Simulation summary

Q: What does r²SCAN+rVV10 give for Au3VSSe3 (R3m)?
A: The hole mass (harmonic mean over directions) is 0.449 m_e.

Q: What does DD-r²SCANH give for ordered Al0.2Sc0.4Ga0.4N (No. 166)?
A: The calculated band gap is 2.07 eV.